First-principles data

Q: What does ωB97M-V/C-PCM//B3LYP-D4 give for HF attack on an InCl$_2$(H$_2$O)-SbH$_2$ cluster representing InSb with In–Sb bond rupture in aqueous medium (3 additional explicit water molecules, 1 M etchant, pathway in which the metal first binds the incoming group) (remark: this method missed its lab check; includes the metal's uptake of water; the metal may hold too few waters)?
A: The ΔG(separated reactants → reactant complex) at 25 °C is 15.1 kJ mol⁻¹, the relative Gibbs energy of TS1 (In-F formation, 25 °C, separated reactants taken as zero) is 29.5 kJ mol⁻¹, the Gibbs free energy of the first intermediate (bond intact, new non-water ligand on the metal) relative to the separated reactants at 25 °C is 16.4 kJ mol⁻¹, the Gibbs energy ΔG of transition state 2 (transfer of hydrogen) relative to the infinitely separated reactants at 25 °C is 121.9 kJ mol⁻¹, the second-intermediate free energy referenced to the free reactants (bond not yet broken, entering group other than water bonded to the metal, 25 °C) is 41.9 kJ mol⁻¹ and the G$_{rel}$ of the product complex (25 °C, reference: infinitely separated reactants) is 28.6 kJ mol⁻¹.

Task: estimate the LAK on r2SCAN geometries result for a Ga atom (bonded to 5 O; 3.48 Å from the defect) at an O vacancy (charge +2; the missing O was bonded to 1 In and 2 Ga; nearest metals Ga at 1.7 Å, Ga at 1.9 Å, In at 2.2 Å, In at 3.2 Å and Ga at 3.5 Å) in amorphous In-Ga oxide (In:Ga = 1:2) (remark: such values missed their lab check; a learned potential made the glass; the sign means little, as η is near 1).
Answer: ⁷¹Ga quadrupolar coupling constant C_Q -8.0 MHz

Q: What does r2SCAN-D4//ωB97X-D3(BJ) give for the electron-attachment-induced cleavage of vapor-phase MoO$_2$Br into neutral MoOBr and the atomic oxygen anion (remark: not checked against measurements)?
A: The 0 K thermochemical limit for the reaction is 4.98 eV.

Q: What does PBEsol give for asymmetric coincidence boundary in fcc Rh (Σ27, 35.4°, (1 $\bar{4}$ 1)∥($\bar{1}$1 $\bar{4}$ 5)) with an O interstitial (rank 3 among 146 sites, lowest MLIP energy first, solute density 1.09 nm⁻²) (remark: not checked against measurements)?
A: The ΔE$_{seg}$ (reference: solute at its most stable site in bulk Rh, negative = favourable) is -2.24 eV.

Task: estimate the transition-state theory on r2SCAN+rVV10 result for the reaction SiMe2(nOct)(NMe2) → SiMe2(nOct)* + NMe2* (SiMe2(nOct)(NMe2) = (dimethylamino)dimethyl(octyl)silane) on Cu(111) (clean surface) (in-plane cell area 1.48 nm², pressure of the gas 10 Pa) (remark: this method missed its lab check on sticking probabilities; crowded by its periodic images; with estimated vibrations).
Answer: log10(A / s⁻¹) for the reaction from the adsorbed state at 250 °C 12.1 and base-10 logarithm of the unimolecular rate constant from the adsorbed state in s⁻¹ at 250 °C -5.1

Task: estimate the transition-state theory on optB88-vdW//r2SCAN+rVV10 result for the reaction IiPr → C9H15N2* + H* (by C-H scission, with the H going to the surface's N; IiPr = 1,3-diisopropylimidazol-2-ylidene) on TiN(100) (clean surface) (in-plane cell area 1.16 nm², pressure of the gas 10 Pa) (remark: r2SCAN+rVV10 missed its lab check on sticking probabilities; crowded by its periodic images; with estimated vibrations).
Answer: base-10 logarithm of the unimolecular rate constant from the adsorbed state in s⁻¹ at 250 °C 2.3

Task: estimate the rev-vdW-DF2//r2SCAN+rVV10 result for ZnCl2 adsorbed on α-cristobalite SiO2(101) with 4.9 single silanols per nm² (coverage 0.61 per nm², intact) (remark: the same calculation in r2SCAN+rVV10 missed its lab check).
Answer: adsorption energy (negative if bound) -1.07 eV

Q: What does r2SCAN on HSE06 geometries give for interstitial C in zinc-blende SiGe (F-43m) (an ordered alloy, charge +1, spin 1/2, about C2v symmetry, nucleus: Ge with 4 Si at 2.38 to 2.40 Å, 3.33 Å from the atom with the most spin, mean of 4 alike) (remark: sensitive to the k-mesh; rough, as it's sensitive to the k-mesh; the isotropic part lacks core polarization)?
A: The isotropic ⁷³Ge hyperfine constant is -11.8 MHz and the ⁷³Ge dipolar hyperfine constant T (A∥ = a$_{iso}$ + 2T) is -2.39 MHz.

Q: What does DD-PBE0 + transition-state theory with r2SCAN prefactors give for interstitial molecular H$_2$ in amorphous In-Ga-Zn-O with In:Ga:Zn of 2:1:3 (mean over near-void sites) (remark: a learned potential made the glass; not checked against measurements)?
A: The log₁₀(k/s⁻¹), H$_2$ to M–H + hydroxyl via the lowest barrier, charge state 0, 100 °C is 6.3, the log₁₀(k/s⁻¹), H$_2$ to M–H + hydroxyl via the lowest barrier, charge state 0, 250 °C is 8.0 and the log₁₀(k/s⁻¹), H$_2$ to M–H + hydroxyl via the lowest barrier, charge state 0, 400 °C is 8.9.

Q: What does ωB97M-V//ωB97X-D3(BJ) give for gaseous In(SiMe3)Cl2 (name: dichloro(trimethylsilyl)indium)?
A: The energy change on structural relaxation of the cation after vertical ionization is -0.78 eV and the change in anion energy upon geometry optimization from the neutral structure is -1.06 eV.

Task: estimate the LAK on r2SCAN geometries result for an O atom (bonded to 2 Ga; 3.93 Å from the defect) at an O vacancy holding one H (charge -1; as H on metal; the missing O was bonded to 1 In and 2 Zn; nearest metals Zn at 1.2 Å, In at 1.9 Å, Zn at 2.1 Å, Ga at 3.1 Å and Zn at 3.7 Å) in InGaZnO$_4$ (amorphous, low density, 5.53 g/cm³) (remark: such values missed their lab check; a learned potential made the glass; metals trap two of the electrons, and in HSE06 such forms are almost never as stable as charge +1; includes a lasting rearrangement of the glass; the sign means little, as η is near 1).
Answer: nuclear quadrupole coupling constant C_Q of ¹⁷O 5.17 MHz

Q: What does HSE06+rVV10 on r2SCAN+rVV10 geometries give for Ru adatom on free-standing 1L 1H-WSe$_2$ with one V_W point defect (adsorbed state reached from the upper face, periodic substrate layer of 80 atoms)?
A: The highest occupied eigenvalue aligned to the electrostatic vacuum potential on the atom's side is -5.12 eV and the lowest unoccupied molecular orbital (LUMO) energy with respect to the vacuum on the atom's side of the sheet is -4.43 eV.

Q: What does optB88-vdW//rev-vdW-DF2 give for the elementary step Ni(CO)$_2$* → Ni(CO)* + CO* over (Ni,Si)-terminated NiSi(010) indexed with b < a < c (remark: the same calculation in rev-vdW-DF2 missed its lab check)?
A: The transition-state energy relative to the adsorbed reactant is 0.04 eV.

Q: What does HSE06 + Boltzmann transport with a constant relaxation time give for PtBa (P6$_3$/mmc) (r2SCAN-relaxed structure) (remark: the same calculation in r2SCAN missed its lab check on Hall coefficients for a constant mean free path; a component's sign depends on the scattering that is assumed)?
A: The weak-field ordinary Hall coefficient at 295 K with the magnetic field along the a axis is 26.4 ×10⁻¹⁰ m³/C, the ordinary Hall coefficient R$_0$ in the low-field limit (T = 295 K, H ∥ c, negative for electrons) is 7.22 ×10⁻¹⁰ m³/C and the direction-averaged ordinary low-field Hall coefficient R$_H$ at 295 K (negative for electrons) is 20.0 ×10⁻¹⁰ m³/C.

Task: estimate the r²SCAN result for an extra Li atom in borophosphosilicate glass with three B and two P to 14 Si (charge +1, mean over cells' lowest sites) (remark: the glass is a bond-switching model).
Answer: Q$_B$(Li) 0.93 e and total spin magnetic moment 0 μB

Task: estimate the CCSD(T)//ωB97X-D3(BJ) result for the electron-impact fragmentation of ZrOBr₂ gas into the cation ZrBr₂⁺ and the atomic anion O⁻ (remark: not checked against measurements).
Answer: 0 K thermochemical limit for the reaction 13.51 eV

Q: What does PBEsol ΔSCF on HSE06 geometries give for an O atom (bonded to 2 Si at 1.63 to 1.64 Å with an angle of 125°; 3.1 Å from the defect's centre; 2.6 Å into the amorphous SiO2 from the interface at the Si face (0001) of 4H-SiC) at a Si dangling bond (backed by three C) with added F (charge 0; 0.1 Å into the 4H-SiC from the interface at the Si face (0001) of 4H-SiC) in a stack of 4H-SiC with SiO$_2$ films on its polar faces (model 2) (remark: atoms' shifts narrowly missed their lab check; one small model of the interface)?
A: The O 1s core-electron binding energy shift (ΔCEBE), zeroed at the interior average of the amorphous SiO$_2$ film without the defect is -0.63 eV, the initial-state term of the O 1s XPS chemical shift, measured from the mean peak position within the amorphous SiO$_2$ layer of the model without the defect is -0.31 eV and the core-hole relaxation contribution to the O 1s chemical shift vs. the defect-free a-SiO$_2$ interior average is -0.32 eV.

Q: What does ωB97M-V//PBE0-D3(BJ) give for the gas-phase reaction ZnH(NiPr2) → ZnH + NiPr2 (remark: not checked against measurements; unsure, as CCSD(T) disagrees)?
A: The bond-breaking enthalpy at 298 K is 302.2 kJ mol⁻¹, the Δ$_r$G (298 K, 1 bar) is 254 kJ mol⁻¹, the Δ$_r$G (500 K, 1 bar) is 220 kJ mol⁻¹ and the Δ$_r$G (700 K, 1 bar) is 187 kJ mol⁻¹.

Task: estimate the r2SCAN on r2SCAN+rVV10 geometries result for niobium-doped 2H-MoTe$_2$ (P63/mmc) at a doping level of 4.1×10²⁰ atoms/cm³ (3.12% Mo-site substitution) (layered bulk crystal, periodic neutral dopants, pristine r2SCAN+rVV10 cell, no SOC) (remark: the same calculation in HSE06 missed its lab check).
Answer: m*$_{opt}$ along c (rigid-band model of the undoped host at the same hole density) 2.65 m_0 and optical mass for E ⊥ c in the rigid-band model of the undoped crystal at matched hole density 1.06 m_0

Q: What does optB88-vdW give for SiH$_2$I$_2$ on bare C54-phase TiSi$_2$(001) (coverage 0.64 per nm², reacted: split into SiH2 (on Si and Ti) and 2 × I (on Ti), 2 I-Si bonds opened) (remark: not checked against measurements; the thin slab distorts; the surface is metastable, as it has a lower form; other products may be lower)?
A: The reactive adsorption energy relative to the gas-phase molecule (negative = exothermic) is -3.79 eV.

Task: estimate the r2SCAN (VASP) result for copper interstitial at an intrinsic-type stacking fault with (111) fault plane in InAs (F$\bar{4}$3m) (+1 charge state, referenced to its preferred bulk site on the energetically favored side of the polar fault) (remark: not checked against measurements; uncertain by about 0.005 eV from the potential step across the fault).
Answer: site energy E$_{site}$ for a position adjacent to 3 As and offset 5.5 Å from the middle of the fault toward the cation-polar face -0.003 eV, defect site energy at a distance of 12.0 Å from the central plane of the fault in the anion-face direction (coordination: 3 As) 0.072 eV, defect site energy at a distance of 12.2 Å from the central plane of the fault in the anion-face direction (coordination: 3 As) 0.029 eV and site energy E$_{site}$ for a position adjacent to 4 As and offset 12.9 Å from the middle of the fault toward the cation-polar face 0.042 eV

Q: What does HSE06 give for a vacancy of Al next to interstitial H in alpha-Al2O3 (R-3c) (charge 0, spin 1, about C1 symmetry, nucleus: O with 4 Al at 1.87 to 2.01 Å, 2.5 Å from the atom with the most spin) (remark: the ground state is unsure)?
A: The ¹⁷O A-tensor eigenvalue of smallest magnitude is 0.86 MHz, the oxygen-17 hyperfine interaction tensor eigenvalue with the middle absolute value is 0.92 MHz, the largest-magnitude principal value of the ¹⁷O hyperfine tensor is -26.5 MHz and the A$_{iso}$^core(¹⁷O) is 7.51 MHz.

Task: estimate the RPBE//r2SCAN+rVV10 result for the reaction SiH2Cl* + H* → SiH2* + HCl(g) (elimination from an adsorbed fragment; the group's Cl leaves with the other site's H, and its Si atom bonds to that site) at an atom of a step's edge and a top atom bonded to it (C-SiH2Cl and Si-H) on otherwise H-covered 4H-SiC(0001) with bilayer steps (2.62 nm² cell) (remark: not checked against measurements).
Answer: forward barrier from the beginning of the reaction path 2.46 eV and backward barrier from the adsorbed products 0.40 eV

Task: estimate the scalar-relativistic r2SCAN result for a pair of neutral Xe atoms in vacuum (spin treatment: unrestricted, state: lowest found).
Answer: expectation value of the total spin-squared operator S² at r = 0.8 Å 12.01, expectation value of the total spin-squared operator S² at r = 0.9 Å 2.00, expectation value of the total spin-squared operator S² at r = 1 Å 2.00, expectation value of the total spin-squared operator S² at r = 1.1 Å 2.00, expectation value of the total spin-squared operator S² at r = 1.2 Å 2.00 and expectation value of the total spin-squared operator S² at r = 1.3 Å 2.01

Task: estimate the r2SCAN+rVV10 result for the reaction SiH3Cl(g) → SiH3* + Cl* (dissociative adsorption) at two top atoms that surface each other across a trough (bare Si and bare Si) on Si(110) with H termination away from the reaction site (1.25 nm² supercell) (remark: this method missed its lab check on barriers).
Answer: activation barrier relative to the adsorbed state 0.42 eV, apparent activation energy (TS relative to the separated reactants) 0.17 eV, reverse barrier height E$_b$,rev 2.51 eV and energetic span of the reaction path (largest rise from any state to a later one) 0.42 eV

Task: estimate the LDA result for sphalerite-structure Al$_{0.67}$Sc$_{0.33}$N substituted with oxygen on 6.25% of the anion sites and compensating metal vacancies on 2.08% of the cation sites (zero pressure, one Al$_{31}$Sc$_{16}$N$_{45}$O$_3$ SQS) (remark: not checked against measurements).
Answer: cell parameter a 4.493 Å

Q: What does ωB97X-D3(BJ) give for the transition state for gas-phase ligand exchange between PtCl₂(CO)₂ and Zn(C₂H₅)₂ to give Pt(C₂H₅)Cl(CO)₂ and Zn(C₂H₅)Cl (on the S = 0 spin surface)?
A: The magnitude of the imaginary wavenumber is 149 cm^-1, the Cl···Zn separation in the additional bonding contact between the reactants is 2.64 Å, the Mayer bond order (MBO) of the additional Cl–Zn bond linking the reactants is 0.23 and the sum of Hirshfeld atomic charges Σq over the fragment from reactant 1 is 0.10 e.

Q: What does rev-vdW-DF2 give for a single Cu adatom on θ-TaN(0001), with a full layer of NH in the places of the next N (remark: the same calculation in r2SCAN+rVV10 missed its lab check on barriers; an idealized termination)?
A: The E$_d$ (hopping, easiest direction) is 0.336 eV.

Q: What does HSE06 + Boltzmann transport with a constant mean free path give for Sn$_2$K (P6$_3$/mmc) (r2SCAN-relaxed structure) (remark: the same calculation in r2SCAN missed its lab check)?
A: The 295 K Hall concentration (unsigned, from the mean Hall coefficient) is 4.20 ×10²² cm⁻³ and the Hall mobility μ$_H$ at 295 K per nanometer of mean free path is 0.873 cm2/V·s.

Task: estimate the r2SCAN+rVV10 result for silicon-doped tetragonal ZrO$_2$ (space group P42/nmc) with clustered, neighbouring dopants occupying 12.5% of the cation sites (Zr$_{28}$Si$_4$O$_{64}$ supercell, cell shape and volume relaxed to zero stress) (remark: not checked against measurements; the tetragonal cell is distorted, and is tetragonal only on average).
Answer: short lattice constant of the pseudocubic cell 5.043 Å, middle pseudocubic lattice parameter 5.063 Å and longest pseudocubic lattice constant 5.171 Å

Task: estimate the r²SCAN result for the H–Al complex (H$_{\mathrm{i}}$–Al$_{\mathrm{Ga}}$) in monoclinic Ga$_2$O$_3$ (charge +1, on the Ga site with 6 O at 1.94 to 2.08 Å, atom: Al with 6 O at 1.87 to 1.98 Å, part of the defect).
Answer: QTAIM atomic charge of Al in the ground state 2.53 e

Task: estimate the ωB97X-D3(BJ) result for gaseous AlCl(OtBu)⁻ (singlet, anion of: (tert-butoxo)chloroaluminium).
Answer: Hirshfeld charge on Al -0.11 e, Hirshfeld charge on Cl -0.43 e and net Hirshfeld charge on the OtBu ligand -0.46 e